orthorhombic VIn₃O₄Cl₄ (#42) by BEEF-vdW -> maximum atom-resolved spin moment 1.838 μ_B
cubic Lu₃Zr (#221) by MACE-MPA-0 (machine-learned potential) -> polycrystalline P-wave velocity 3.473 km s⁻¹, polycrystalline shear wave velocity 1.989 km s⁻¹, Debye temperature derived from elastic moduli 218.5 K
rhombohedral CsRb₂LuI₆ (#146) by SOGGA (remark: without LO-TO splitting) -> maximum zone-center phonon frequency (no LO-TO splitting) 128 cm^-1
Nb2FeMn (Fm-3m) by DFT-LDA -> theoretical bandgap energy 0.00 eV
Ca3SnSe4 (P4/mmm), at 0.5 GPa by HSE -> theoretical minimum direct band gap 0.697 eV
cubic VRhGe (#216) by GGA-PBEsol -> V/N 15.7 Å³ per atom
Au3PS4 (Pmn21) by GGA-PBEsol (remark: doubtful: it relaxed to a cell whose proportions differ from the given one's by over 8%) -> m_e* 1.38 m₀
monoclinic ordered Cs₁.₅Rb₀.₅PdSe₂ (#5) by GGA-PBEsol (remark: doubtful) -> static k value 10.3